Relaxed structures from a DFT study of Ti on Ge's site in Ge4Se3S (P-1)

They can include metastable forms and reference structures, such as a clean host or a free molecule. Learned potentials proposed many of the starting structures, and made any amorphous part.

A periodic cell (Ge71S18Se54Ti, charge +1, atomic moments summing to 0.8 μB), relaxed in r2SCAN+rVV10:
144
Lattice="7.2487 8.5952 -10.8559 7.1351 8.7137 10.8612 10.3895 -8.62 10.8881" pbc="T T T"
S 5.496 6.359 -7.044
Se 7.862 9.297 -6.872
Ge 7.869 6.693 -6.669
Ge 7.556 4.607 -4.109
Ge 10.055 7.581 -4.147
Se 10.088 5.033 -3.847
S 12.433 7.973 -3.797
Se 9.468 7.971 -1.684
Se 4.705 2.164 -1.619
Se 10.594 2.167 -1.619
Se 7.113 5.09 -1.634
Se 12.996 5.076 -1.619
Se 11.886 10.854 -1.647
Ge 6.95 7.649 -1.539
Ge 9.356 10.502 -1.451
Ge 2.181 1.841 -1.415
Ge 8.07 1.825 -1.408
Ge 13.922 1.846 -1.418
Ge 12.86 7.624 -1.425
Ge 11.763 13.395 -1.444
Ge 4.606 4.703 -1.348
Ge 10.483 4.703 -1.342
Ge 14.296 3.98 1.332
Ge 10.847 6.841 1.347
Ge 6.043 1.066 1.366
Ge 11.978 1.066 1.387
Ge 8.478 3.921 1.424
Ge 16.733 6.795 1.384
Ge 13.294 9.704 1.423
Ge 15.647 12.622 1.358
Ge 17.81 1.058 1.472
Se 5.949 3.602 1.645
Se 11.801 3.599 1.638
Se 8.338 6.465 1.614
Se 14.208 6.504 1.627
Se 10.766 9.377 1.617
Se 13.135 12.249 1.627
Se 3.536 0.7 1.7
Se 9.482 0.671 1.671
Se 16.665 9.323 1.675
Se 15.553 15.158 1.699
Se 15.331 0.687 1.759
Se 17.716 3.564 1.782
S 14.703 3.635 3.736
S 4.157 -2.226 3.823
S 10.046 -2.226 3.821
S 3.077 3.59 3.818
S 8.918 3.574 3.803
Se 5.387 6.524 3.837
S 7.845 9.344 3.785
S 13.715 9.349 3.802
Se 10.161 12.258 3.832
Se 6.479 0.718 3.866
Se 12.431 0.715 3.925
Se 17.139 6.424 3.921
Se 11.245 6.505 3.854
Se 16.058 12.265 3.863
Ge 6.544 -1.842 4.143
Ge 5.467 3.978 4.139
Ge 11.296 3.958 4.143
Ge 7.914 6.922 4.107
Ge 13.765 6.928 4.131
Ge 10.231 9.706 4.109
Ge 12.686 12.64 4.122
Ge 12.437 -1.886 4.156
Ge 3.181 1.192 4.215
Ge 8.993 1.153 4.151
Ge 14.874 1.281 4.166
Ge 17.041 3.919 4.194
Ge 16.098 9.717 4.158
Ti 16.994 1.596 6.269
Ge 6.192 -3.973 6.742
Ge 14.473 -1.085 6.718
Ge 8.665 -1.012 6.735
Ge 5.133 1.81 6.731
Ge 10.996 1.781 6.708
Ge 7.579 4.779 6.745
Ge 13.427 4.799 6.744
Ge 19.374 4.797 6.716
Ge 15.769 7.618 6.75
Ge 12.373 10.528 6.748
Ge 12.051 -4.01 6.783
Ge 9.906 7.575 6.757
Ge 18.253 10.537 6.75
Se 19.399 2.247 6.917
Se 8.715 -3.565 7.016
Se 14.573 -3.614 7.033
S 16.855 -0.701 6.96
Se 7.652 2.223 7.018
Se 13.532 2.226 6.97
S 15.816 5.187 7.022
Se 12.434 7.981 7.022
Se 18.304 7.99 7.024
S 11.051 -0.642 7.062
S 9.963 5.15 7.066
S 21.747 5.166 7.074
S 14.759 10.902 7.085
S 20.641 10.915 7.077
Se 16.497 2.198 8.787
Se 8.144 -0.662 9.227
Se 14.019 -0.684 9.208
Se 10.593 2.234 9.213
Se 7.044 5.128 9.235
Se 12.933 5.101 9.236
Se 18.818 5.1 9.202
Se 9.203 -6.426 9.278
Se 11.617 -3.532 9.27
Ge 16.314 4.681 9.349
Se 9.471 8.014 9.252
Se 15.352 7.991 9.251
Se 21.221 8.017 9.273
Ge 11.483 -0.978 9.434
Ge 14.054 1.846 9.445
Ge 10.409 4.772 9.433
Ge 9.104 -3.886 9.516
Ge 8.08 1.871 9.517
Ge 12.837 7.633 9.528
Ge 18.705 7.636 9.523
Ge 6.957 7.66 9.513
Ge 15.371 -1.784 12.22
Ge 14.295 3.991 12.223
Ge 20.161 3.984 12.214
Ge 13.007 -4.697 12.344
Ge 11.94 1.07 12.31
Ge 17.817 1.066 12.302
Ge 16.738 6.841 12.314
Ge 22.607 6.836 12.344
Ge 10.834 6.877 12.33
Se 12.856 -2.155 12.51
Se 15.286 0.755 12.478
Se 11.779 3.616 12.496
Se 17.649 3.61 12.47
Se 14.207 6.533 12.516
Se 20.083 6.527 12.519
S 12.374 0.702 14.676
Se 14.692 3.655 14.729
Ge 12.453 -1.723 15.01
Ge 14.762 1.101 14.98
Ge 11.349 4.059 14.988
Ge 17.223 4.054 14.978
Ge 14.422 -1.005 17.636
Ge 16.877 1.931 17.648
Se 16.946 -0.62 17.903
S 19.263 2.289 17.965

A periodic cell (Ge71S18Se54Ti, charge +2), relaxed in r2SCAN+rVV10:
144
Lattice="7.2487 8.5952 -10.8559 7.1351 8.7137 10.8612 10.3895 -8.62 10.8881" pbc="T T T"
S 5.486 6.371 -7.039
Ge 7.853 6.715 -6.671
Ge 10.372 9.826 -6.581
Ge 10.082 7.555 -4.192
Ge 7.562 4.596 -4.117
Se 10.089 5.021 -3.844
S 12.444 7.966 -3.801
Se 9.467 7.987 -1.716
Se 11.844 10.872 -1.705
Se 4.701 2.173 -1.626
Se 10.589 2.17 -1.626
Se 7.106 5.113 -1.63
Se 12.998 5.09 -1.617
Ge 6.974 7.648 -1.503
Ge 9.329 10.512 -1.46
Ge 11.746 13.406 -1.45
Ge 2.178 1.834 -1.409
Ge 8.067 1.832 -1.4
Ge 13.919 1.859 -1.419
Ge 12.876 7.632 -1.427
Ge 4.602 4.71 -1.341
Ge 10.49 4.707 -1.338
Ge 14.286 3.99 1.31
Ge 10.853 6.843 1.347
Ge 6.02 1.082 1.386
Ge 11.967 1.071 1.375
Ge 8.467 3.938 1.422
Ge 16.725 6.808 1.377
Ge 13.287 9.712 1.422
Ge 15.639 12.64 1.359
Ge 17.829 1.056 1.492
Se 11.793 3.6 1.636
Se 8.344 6.482 1.609
Se 14.205 6.509 1.619
Se 10.757 9.379 1.619
Se 13.13 12.255 1.613
Se 9.479 0.675 1.681
Se 15.348 0.683 1.743
Se 5.941 3.617 1.667
Se 16.66 9.341 1.678
Se 15.55 15.18 1.71
Se 3.528 0.708 1.762
Se 17.722 3.566 1.789
S 14.702 3.647 3.725
S 4.158 -2.221 3.826
S 10.042 -2.226 3.824
S 3.052 3.623 3.841
S 8.909 3.58 3.793
S 7.849 9.348 3.781
S 13.714 9.357 3.797
Se 10.166 12.265 3.835
Se 6.493 0.73 3.872
Se 12.447 0.713 3.918
Se 17.139 6.447 3.909
Se 11.247 6.517 3.85
Se 16.056 12.272 3.856
Se 18.201 0.706 4.044
Ge 6.543 -1.835 4.148
Ge 14.881 1.301 4.118
Ge 11.286 3.97 4.133
Ge 7.917 6.926 4.105
Ge 13.767 6.936 4.124
Ge 10.232 9.714 4.111
Ge 12.689 12.646 4.113
Ge 12.429 -1.891 4.16
Ge 8.997 1.164 4.159
Ge 17.033 3.945 4.185
Ge 5.45 3.99 4.155
Ge 16.094 9.726 4.157
Ti 16.858 1.611 6.338
Ge 6.193 -3.964 6.741
Ge 14.362 -1.093 6.732
Ge 8.682 -1.02 6.72
Ge 11.082 1.742 6.658
Ge 5.148 1.796 6.688
Ge 7.58 4.787 6.74
Ge 13.46 4.81 6.737
Ge 19.339 4.871 6.717
Ge 12.374 10.526 6.746
Ge 18.263 10.55 6.744
Ge 12.03 -4.017 6.793
Ge 9.899 7.585 6.764
Ge 15.777 7.638 6.761
Se 19.24 2.256 6.889
Se 8.717 -3.568 7.017
Se 14.56 -3.599 7.045
S 16.812 -0.607 6.958
Se 7.649 2.231 7.021
Se 13.663 2.23 6.964
S 15.832 5.203 7.025
Se 12.431 7.98 7.025
Se 18.309 7.999 7.034
S 11.079 -0.664 7.063
S 9.962 5.159 7.061
S 21.706 5.177 7.071
S 14.759 10.9 7.084
S 20.644 10.922 7.076
Se 16.507 2.192 8.845
Se 8.165 -0.666 9.211
Se 14.016 -0.688 9.218
Se 10.63 2.23 9.157
Se 7.029 5.121 9.223
Se 12.944 5.105 9.22
Se 18.818 5.11 9.204
Se 9.203 -6.428 9.274
Se 11.615 -3.535 9.279
Se 9.468 8.01 9.264
Se 15.355 8.001 9.262
Se 21.22 8.031 9.282
Ge 11.475 -0.991 9.449
Ge 16.312 4.703 9.356
Ge 10.421 4.761 9.416
Ge 9.101 -3.889 9.517
Ge 14.051 1.847 9.464
Ge 8.115 1.862 9.499
Ge 12.842 7.639 9.524
Ge 6.953 7.655 9.512
Ge 18.712 7.653 9.532
Ge 15.375 -1.769 12.237
Ge 14.288 4.006 12.231
Ge 20.157 3.975 12.224
Ge 11.937 1.081 12.311
Ge 17.813 1.084 12.309
Ge 16.736 6.849 12.321
Ge 22.602 6.825 12.35
Ge 10.832 6.899 12.34
Ge 13.014 -4.697 12.358
Se 12.866 -2.158 12.517
Se 15.282 0.772 12.492
Se 11.775 3.622 12.484
Se 17.649 3.618 12.477
Se 14.205 6.548 12.525
Se 20.078 6.52 12.537
Se 15.774 -2.087 14.731
S 12.373 0.718 14.678
Se 14.689 3.666 14.725
Ge 12.449 -1.703 15.005
Ge 14.759 1.112 14.994
Ge 11.346 4.062 14.977
Ge 17.218 4.052 14.986
Ge 14.418 -0.984 17.643
Ge 16.876 1.93 17.644
Se 16.94 -0.617 17.907
S 19.257 2.289 17.976

A periodic cell (Ge31S8Se24Ti, charge +2), relaxed in r2SCAN+rVV10 with forces of up to 0.13 eV/Å left:
64
Lattice="-11.7588 0.0165 -0.0215 3.5389 -2.9523 -10.8487 -3.7098 -11.5476 0.0072" pbc="T T T"
Ge -3.504 -10.52 -9.55
Ge -1.097 -7.7 -9.484
Ge -6.974 -7.624 -9.509
Ge -11.726 -13.424 -9.391
Ge -5.85 -13.423 -9.448
Ge -9.325 -10.58 -9.403
Ge 1.373 -4.873 -9.403
Ge -4.506 -4.797 -9.363
Se -2.446 -13.854 -9.201
Se -6.001 -10.891 -9.215
Se -9.466 -8.046 -9.219
Se -3.606 -8.002 -9.216
Se -1.149 -5.167 -9.176
Se -7.05 -5.075 -9.209
Se -8.355 -13.806 -9.129
Se -0.09 -10.932 -9.075
S -3.067 -10.9 -7.154
S -9.964 -5.191 -7.058
S -8.867 -10.903 -7.029
Se -6.548 -7.951 -7.01
Se -0.674 -8.047 -6.953
S -4.061 -5.135 -7.011
Se -1.65 -2.199 -6.935
Ge -2.898 -13.254 -6.799
Se -7.655 -2.194 -6.811
Ge -8.8 -13.286 -6.657
Ge -6.461 -10.501 -6.704
Ge -0.736 -10.544 -6.662
Ge -9.888 -7.613 -6.713
Ge -4.023 -7.56 -6.696
Ge -7.599 -4.816 -6.704
Ge -1.663 -4.771 -6.685
Ti -9.06 -1.358 -4.431
Ge -3.54 -1.171 -4.159
Ge -4.162 -9.808 -4.138
Ge -10.186 -9.714 -4.131
Ge -7.922 -6.951 -4.143
Ge -2.034 -6.89 -4.089
Ge -5.548 -4.053 -4.131
Ge 0.272 -4.027 -4.119
Se -3.627 -12.343 -4.021
Se -10.156 -12.305 -3.873
S -9.046 -3.578 -3.875
S -7.817 -9.348 -3.809
Se -5.413 -6.571 -3.84
Se -11.288 -6.516 -3.822
S -3.205 -3.518 -3.801
S -1.869 -9.268 -3.741
Se -9.127 -0.787 -1.91
Se -4.805 -9.435 -1.662
Se -11.875 -3.583 -1.658
Se -3.475 -0.693 -1.674
Se -10.679 -9.366 -1.629
Se -8.368 -6.453 -1.633
Se -2.496 -6.412 -1.603
Se -6.023 -3.621 -1.622
Ge 0.101 -1.081 -1.48
Ge -13.141 -9.803 -1.427
Ge -7.329 -9.7 -1.439
Ge -8.515 -3.944 -1.406
Ge -2.671 -3.861 -1.406
Ge -4.971 -6.894 -1.349
Ge -10.86 -6.831 -1.313
Ge -6.048 -1.091 -1.305

A periodic cell (Ge31S8Se24Ti, charge +1, atomic moments summing to 0.8 μB), relaxed in r2SCAN+rVV10:
64
Lattice="-11.7588 0.0165 -0.0215 3.5389 -2.9523 -10.8487 -3.7098 -11.5476 0.0072" pbc="T T T"
Ge -3.52 -10.493 -9.552
Ge -5.884 -13.391 -9.493
Ge -1.087 -7.684 -9.503
Ge -6.963 -7.597 -9.524
Ge -11.738 -13.399 -9.422
Ge -9.315 -10.56 -9.405
Ge 1.391 -4.821 -9.398
Ge -4.484 -4.738 -9.381
Se -6.016 -10.868 -9.219
Se -9.461 -8.019 -9.224
Se -3.604 -7.975 -9.239
Se -1.125 -5.153 -9.2
Se -7.015 -5.06 -9.186
Se -8.36 -13.765 -9.103
Se -2.456 -13.81 -9.125
Se -0.089 -10.911 -9.09
S -3.1 -10.845 -7.143
S -9.957 -5.163 -7.053
S -8.877 -10.844 -7.027
Se -0.664 -8.029 -6.965
Se -6.528 -7.929 -7.019
S -4.022 -5.119 -7.025
Se -1.637 -2.204 -6.966
Se -7.626 -2.197 -6.865
Ge -2.909 -13.187 -6.726
Ge -6.485 -10.464 -6.702
Ge -0.767 -10.526 -6.681
Ge -9.878 -7.592 -6.713
Ge -3.999 -7.538 -6.711
Ge -7.59 -4.793 -6.677
Ge -1.619 -4.775 -6.698
Ge -8.797 -13.227 -6.549
Ti -8.941 -1.29 -4.583
Ge -10.223 -9.69 -4.168
Ge -7.912 -6.924 -4.153
Ge -5.396 -3.972 -4.162
Ge -3.021 -1.188 -4.2
Ge -4.351 -9.728 -4.094
Ge -2.056 -6.906 -4.113
Ge 0.359 -4.02 -4.129
Se -10.172 -12.234 -3.969
Se -4.179 -12.292 -3.854
S -9.021 -3.58 -3.905
S -7.841 -9.328 -3.82
S -1.984 -9.313 -3.793
Se -11.299 -6.516 -3.838
Se -5.39 -6.515 -3.848
S -3.013 -3.585 -3.789
Se -9.32 -0.719 -2.025
Se -10.744 -9.36 -1.661
Se -8.364 -6.428 -1.657
Se -5.967 -3.56 -1.692
Se -3.511 -0.69 -1.707
Se -4.882 -9.36 -1.611
Se -2.482 -6.47 -1.606
Se -11.824 -3.592 -1.646
Ge -13.229 -9.786 -1.478
Ge -7.401 -9.713 -1.454
Ge -8.488 -3.88 -1.512
Ge -6.043 -1.039 -1.451
Ge -2.593 -3.92 -1.401
Ge -0.008 -1.092 -1.36
Ge -10.862 -6.828 -1.334
Ge -4.986 -6.823 -1.345

A periodic cell (Ge31S8Se24Ti, charge +1, atomic moments summing to 0.9 μB), relaxed in r2SCAN+rVV10 with forces of up to 0.20 eV/Å left:
64
Lattice="-11.7588 0.0165 -0.0215 3.5389 -2.9523 -10.8487 -3.7098 -11.5476 0.0072" pbc="T T T"
Ge -11.73 -13.441 -9.513
Ge -5.881 -13.437 -9.511
Ge -3.467 -10.554 -9.497
Ge -6.964 -7.656 -9.521
Ge -1.101 -7.677 -9.527
Ge -9.313 -10.554 -9.439
Ge -4.504 -4.802 -9.368
Ge 1.344 -4.822 -9.426
Se -3.601 -8.019 -9.265
Se -2.492 -13.827 -9.245
Se -5.974 -10.91 -9.223
Se -0.079 -10.922 -9.225
Se -9.47 -8.027 -9.235
Se -1.173 -5.156 -9.207
Se -7.039 -5.138 -9.17
Se -8.36 -13.799 -9.144
S -8.886 -10.89 -7.062
S -3.016 -10.927 -7.126
S -9.98 -5.127 -7.083
Se -6.533 -7.993 -7.013
Se -0.659 -8.036 -6.998
S -4.074 -5.159 -7.012
Se -7.627 -2.193 -7.023
Se -1.693 -2.235 -6.991
Ge -2.892 -13.344 -6.785
Ge -0.625 -10.567 -6.773
Ge -8.839 -13.286 -6.683
Ge -6.49 -10.526 -6.734
Ge -9.889 -7.554 -6.727
Ge -4.009 -7.598 -6.747
Ge -1.679 -4.787 -6.709
Ge -7.601 -4.732 -6.703
Ge -1.896 -7.041 -4.256
Ge -3.058 -1.309 -4.283
Ge -4.29 -9.813 -4.154
Ge -7.916 -6.912 -4.19
Ge -5.465 -3.996 -4.201
Ge -10.278 -9.624 -4.117
Ge 0.351 -3.888 -4.115
Se -10.459 -12.134 -3.887
Se -5.401 -6.523 -3.861
Se -11.231 -6.439 -3.866
Ti -13.068 -12.311 -3.812
Se -4.122 -12.332 -3.798
S -1.873 -9.662 -3.765
S -7.878 -9.319 -3.827
S -3.056 -3.671 -3.836
S -9.112 -3.228 -3.839
Se -3.562 -0.726 -1.788
Se -4.878 -9.409 -1.691
Se -2.435 -6.575 -1.738
Se -8.363 -6.346 -1.708
Se -6.023 -3.53 -1.723
Se -10.762 -9.267 -1.609
Se -11.906 -3.596 -1.621
Ge -7.398 -9.741 -1.486
Ge -8.538 -3.814 -1.517
Ge -6.07 -1.024 -1.452
Ge -13.256 -9.627 -1.361
Ge -4.939 -6.888 -1.376
Ge -2.646 -4.032 -1.439
Se -9.442 -0.67 -1.366
Ge -10.847 -6.731 -1.343
Ge -0.236 -1.105 -1.24

A periodic cell (Ge31S8Se24Ti, charge +2), relaxed in HSE06 with forces of up to 0.12 eV/Å left:
64
Lattice="-11.7588 0.0165 -0.0215 3.5389 -2.9523 -10.8487 -3.7098 -11.5476 0.0072" pbc="T T T"
Ge -11.724 -13.425 -9.515
Ge -5.875 -13.444 -9.483
Ge -3.448 -10.565 -9.477
Ge -6.954 -7.657 -9.508
Ge -1.095 -7.673 -9.509
Ge -9.311 -10.543 -9.448
Ge 1.335 -4.797 -9.428
Se -2.485 -13.81 -9.254
Se -3.594 -8.026 -9.268
Ge -4.496 -4.813 -9.341
Se -5.958 -10.917 -9.219
Se -0.073 -10.908 -9.249
Se -9.459 -8.021 -9.234
Se -7.035 -5.135 -9.178
Se -1.174 -5.147 -9.19
Se -8.351 -13.809 -9.112
S -8.885 -10.895 -7.082
S -2.992 -10.941 -7.117
S -9.98 -5.128 -7.109
Se -6.528 -8.001 -7.013
Se -0.663 -8.02 -6.997
S -4.069 -5.185 -7.003
Se -1.691 -2.253 -6.976
Se -7.635 -2.186 -7.034
Ge -2.873 -13.354 -6.797
Ge -0.601 -10.561 -6.798
Ge -6.491 -10.528 -6.755
Ge -4 -7.625 -6.769
Ge -8.865 -13.267 -6.694
Ge -9.898 -7.541 -6.743
Ge -1.691 -4.804 -6.717
Ge -7.609 -4.725 -6.734
Ge -3.066 -1.362 -4.368
Ge -1.852 -6.934 -4.297
Ge -4.204 -9.85 -4.158
Ge -7.912 -6.91 -4.203
Ge -5.445 -4.052 -4.237
Ge -10.328 -9.536 -4.092
Ge 0.293 -3.824 -4.087
Se -10.637 -12.07 -3.859
Se -5.398 -6.557 -3.871
Se -11.213 -6.374 -3.861
Se -4.034 -12.37 -3.766
S -1.777 -9.736 -3.757
S -7.928 -9.306 -3.82
S -3.046 -3.692 -3.846
S -9.187 -3.051 -3.803
Ti -13.139 -12.218 -3.613
Se -3.589 -0.738 -1.854
Se -2.428 -6.579 -1.777
Se -6.038 -3.515 -1.775
Se -4.84 -9.448 -1.725
Se -8.376 -6.307 -1.724
Se -10.736 -9.236 -1.581
Se -11.914 -3.604 -1.59
Ge -7.379 -9.76 -1.508
Ge -8.537 -3.785 -1.516
Ge -6.083 -1.021 -1.461
Ge -13.219 -9.577 -1.36
Ge -4.927 -6.919 -1.394
Ge -2.661 -4.039 -1.434
Ge -10.841 -6.697 -1.323
Se -9.434 -0.653 -1.279
Ge -0.25 -1.124 -1.201

A periodic cell (Ge31S8Se24Ti, charge +1, net moment 1 μB), relaxed in HSE06:
64
Lattice="-11.7588 0.0165 -0.0215 3.5389 -2.9523 -10.8487 -3.7098 -11.5476 0.0072" pbc="T T T"
Ge -5.877 -13.397 -9.485
Ge -3.529 -10.492 -9.539
Ge -1.095 -7.693 -9.487
Ge -6.971 -7.608 -9.529
Ge -11.762 -13.396 -9.436
Ge -9.33 -10.563 -9.409
Ge -4.493 -4.757 -9.385
Ge 1.381 -4.827 -9.393
Se -6.023 -10.874 -9.216
Se -9.467 -8.026 -9.223
Se -3.609 -7.979 -9.223
Se -1.131 -5.165 -9.18
Se -7.024 -5.072 -9.194
Se -8.36 -13.779 -9.126
Se -2.465 -13.816 -9.099
Se -0.105 -10.913 -9.075
S -3.112 -10.848 -7.14
S -9.953 -5.196 -7.064
S -8.877 -10.868 -7.045
Se -0.676 -8.064 -6.952
Se -6.557 -7.935 -7.022
S -4.034 -5.125 -7.036
Se -1.65 -2.202 -6.956
Se -7.616 -2.221 -6.883
Ge -2.932 -13.183 -6.72
Ge -6.496 -10.472 -6.71
Ge -0.781 -10.549 -6.682
Ge -9.881 -7.613 -6.715
Ge -4.028 -7.532 -6.707
Ge -7.586 -4.822 -6.695
Ge -1.641 -4.774 -6.697
Ge -8.783 -13.253 -6.607
Ti -8.86 -1.345 -4.614
Ge -10.21 -9.715 -4.155
Ge -4.397 -9.71 -4.066
Ge -7.91 -6.933 -4.129
Ge -2.071 -6.911 -4.105
Ge -5.421 -3.962 -4.132
Ge 0.379 -4.022 -4.135
Ge -3.099 -1.155 -4.125
Se -10.14 -12.256 -3.974
Se -4.279 -12.268 -3.852
S -8.997 -3.625 -3.912
S -7.84 -9.332 -3.794
S -2.018 -9.308 -3.793
Se -11.305 -6.519 -3.839
Se -5.392 -6.506 -3.838
S -3.05 -3.564 -3.771
Se -9.352 -0.728 -2.109
Se -10.76 -9.38 -1.67
Se -11.835 -3.594 -1.669
Se -5.991 -3.574 -1.671
Se -4.9 -9.358 -1.585
Se -2.494 -6.464 -1.611
Se -8.37 -6.441 -1.646
Se -3.549 -0.684 -1.649
Ge -13.249 -9.811 -1.509
Ge -8.512 -3.892 -1.517
Ge -7.419 -9.701 -1.429
Ge -2.605 -3.918 -1.405
Ge -0.023 -1.092 -1.403
Ge -6.08 -1.048 -1.449
Ge -10.865 -6.847 -1.344
Ge -4.994 -6.823 -1.34

A periodic cell (Ge31S8Se24Ti, net moment 2 μB), relaxed in HSE06:
64
Lattice="-11.7588 0.0165 -0.0215 3.5389 -2.9523 -10.8487 -3.7098 -11.5476 0.0072" pbc="T T T"
Ge -11.765 -13.415 -9.463
Ge -5.873 -13.41 -9.493
Ge -3.515 -10.503 -9.516
Ge -1.09 -7.682 -9.485
Ge -6.968 -7.622 -9.542
Ge -9.326 -10.566 -9.414
Ge -4.498 -4.769 -9.408
Ge 1.381 -4.821 -9.389
Se -8.36 -13.787 -9.152
Se -6.013 -10.885 -9.214
Se -9.466 -8.031 -9.222
Se -3.601 -7.985 -9.216
Se -1.133 -5.16 -9.166
Se -7.025 -5.092 -9.206
Se -2.474 -13.821 -9.105
Se -0.098 -10.92 -9.095
S -3.103 -10.859 -7.132
S -9.944 -5.197 -7.054
S -8.871 -10.885 -7.048
Se -0.672 -8.064 -6.957
Se -6.552 -7.954 -7.03
S -4.05 -5.133 -7.047
Se -1.693 -2.199 -6.964
Se -7.597 -2.248 -6.936
Ge -2.963 -13.22 -6.696
Ge -0.759 -10.555 -6.69
Ge -6.493 -10.487 -6.712
Ge -9.879 -7.61 -6.708
Ge -4.029 -7.538 -6.705
Ge -7.569 -4.825 -6.69
Ge -1.664 -4.762 -6.683
Ge -8.778 -13.278 -6.632
Ti -8.845 -1.294 -4.664
Ge -11.267 -4.013 -4.185
Ge -10.18 -9.757 -4.144
Ge -4.417 -9.695 -4.055
Ge -7.918 -6.919 -4.112
Ge -2.065 -6.92 -4.109
Ge -5.45 -3.928 -4.102
Ge -3.146 -1.107 -4.101
Se -10.081 -12.254 -3.931
Se -11.303 -6.541 -3.854
S -8.925 -3.695 -3.924
Se -4.325 -12.235 -3.836
S -7.811 -9.319 -3.78
S -2.031 -9.31 -3.782
Se -5.403 -6.479 -3.833
S -3.077 -3.528 -3.774
Se -9.407 -0.711 -2.062
Se -10.761 -9.397 -1.667
Se -11.829 -3.585 -1.704
Se -6.006 -3.56 -1.65
Se -4.904 -9.331 -1.573
Se -8.37 -6.455 -1.63
Se -2.493 -6.44 -1.621
Ge -8.544 -3.889 -1.555
Se -3.558 -0.669 -1.616
Ge -13.265 -9.824 -1.489
Ge -7.422 -9.685 -1.414
Ge -10.863 -6.867 -1.363
Ge -2.591 -3.899 -1.425
Ge -0.045 -1.077 -1.391
Ge -6.093 -1.02 -1.437
Ge -4.992 -6.798 -1.339

A periodic cell (Ge31S8Se24Ti, charge -1, net moment 3 μB), relaxed in HSE06:
64
Lattice="-11.7588 0.0165 -0.0215 3.5389 -2.9523 -10.8487 -3.7098 -11.5476 0.0072" pbc="T T T"
Ge -5.848 -13.445 -9.463
Ge -3.513 -10.513 -9.492
Ge -6.969 -7.656 -9.531
Ge -11.718 -13.444 -9.429
Ge -9.363 -10.581 -9.381
Ge -1.07 -7.666 -9.436
Ge -4.49 -4.791 -9.411
Ge 1.385 -4.78 -9.372
Se -8.358 -13.805 -9.198
Se -6.016 -10.905 -9.233
Se -9.471 -8.041 -9.209
Se -3.598 -7.986 -9.225
Se -7.013 -5.129 -9.21
Se -1.13 -5.126 -9.188
Se -2.427 -13.794 -9.038
Se -0.113 -10.969 -8.994
S -3.17 -10.818 -7.104
S -9.935 -5.178 -7.051
S -4.054 -5.147 -7.056
S -8.855 -10.928 -7.043
Se -6.539 -7.994 -7.033
Se -1.722 -2.204 -6.97
Se -0.682 -8.034 -6.946
Se -7.516 -2.307 -6.936
Ge -8.689 -13.339 -6.675
Ge -6.478 -10.531 -6.734
Ge -9.932 -7.592 -6.704
Ge -4.016 -7.554 -6.723
Ge -7.54 -4.851 -6.697
Ge -1.663 -4.745 -6.707
Ge -2.855 -13.148 -6.616
Ge -0.843 -10.69 -6.58
Ti -8.789 -1.311 -4.756
Ge -10.183 -9.747 -4.162
Ge -11.283 -3.995 -4.203
Ge -6.872 -12.632 -4.1
Ge -4.429 -9.679 -4.055
Ge -7.924 -6.912 -4.13
Ge -2.078 -6.894 -4.113
Ge -5.458 -3.913 -4.102
Se -10.052 -12.247 -3.959
S -8.928 -3.714 -3.966
Se -11.315 -6.532 -3.855
Se -4.355 -12.218 -3.825
S -7.81 -9.31 -3.783
S -2.047 -9.277 -3.781
Se -5.412 -6.465 -3.831
S -3.088 -3.509 -3.767
Se -9.407 -0.702 -2.133
Se -10.763 -9.398 -1.682
Se -11.83 -3.568 -1.711
Se -6.028 -3.543 -1.658
Se -4.91 -9.315 -1.57
Se -8.385 -6.442 -1.641
Se -2.507 -6.415 -1.614
Ge -8.571 -3.873 -1.594
Se -3.579 -0.652 -1.616
Ge -13.268 -9.831 -1.499
Ge -6.119 -0.999 -1.456
Ge -7.433 -9.67 -1.416
Ge -10.874 -6.868 -1.37
Ge -2.597 -3.873 -1.419
Ge -0.031 -1.054 -1.4
Ge -5.006 -6.782 -1.336

A periodic cell (Ge31S8Se24Ti, charge -2, net moment 2 μB), relaxed in HSE06:
64
Lattice="-11.7588 0.0165 -0.0215 3.5389 -2.9523 -10.8487 -3.7098 -11.5476 0.0072" pbc="T T T"
Ge -5.858 -13.47 -9.46
Ge -6.981 -7.705 -9.515
Ge -11.702 -13.458 -9.411
Ge -3.463 -10.522 -9.405
Ge -1.05 -7.576 -9.4
Ge -4.525 -4.817 -9.444
Se -8.403 -13.824 -9.292
Se -5.982 -10.903 -9.256
Ge -9.382 -10.603 -9.331
Ge 1.339 -4.672 -9.345
Se -9.477 -8.06 -9.188
Se -3.583 -7.977 -9.233
Se -7.044 -5.174 -9.238
Se -1.182 -5.018 -9.226
Se -2.417 -13.701 -8.963
Se -0.116 -11.009 -8.896
S -4.121 -5.149 -7.085
S -8.788 -11.007 -7.034
S -3.197 -10.757 -7.006
Se -6.522 -8.03 -7.031
Se -0.701 -7.866 -6.964
S -9.945 -5.111 -7.049
Se -1.886 -2.171 -7.001
Se -7.438 -2.38 -6.948
Ge -6.421 -10.578 -6.764
Ge -4.837 -1.896 -6.765
Ge -4.009 -7.556 -6.749
Ge -10.015 -7.517 -6.7
Ge -7.532 -4.882 -6.727
Ge -1.738 -4.671 -6.742
Ge -2.648 -13.038 -6.518
Ge -0.884 -10.908 -6.469
Ti -8.697 -1.382 -4.732
Ge -10.183 -9.759 -4.21
Ge 0.472 -4.002 -4.247
Ge -6.871 -12.632 -4.107
Ge -4.443 -9.677 -4.06
Ge -7.934 -6.918 -4.142
Ge -2.084 -6.895 -4.144
Ge -5.467 -3.91 -4.106
S -8.918 -3.757 -3.971
Se -10.012 -12.253 -3.933
Se -11.324 -6.535 -3.867
Se -4.36 -12.213 -3.825
S -7.803 -9.311 -3.784
S -2.061 -9.274 -3.79
Se -5.424 -6.46 -3.822
S -3.097 -3.506 -3.76
Se -9.392 -0.717 -2.148
Se -10.781 -9.396 -1.719
Se -11.83 -3.564 -1.746
Se -6.039 -3.544 -1.66
Se -4.916 -9.304 -1.566
Se -8.397 -6.454 -1.644
Se -2.513 -6.416 -1.621
Ge -8.58 -3.891 -1.592
Se -3.566 -0.645 -1.618
Ge -13.276 -9.835 -1.516
Ge -7.438 -9.662 -1.421
Ge -10.891 -6.872 -1.382
Ge -2.587 -3.878 -1.411
Ge -0.026 -1.059 -1.411
Ge -6.111 -0.995 -1.43
Ge -5.009 -6.772 -1.328
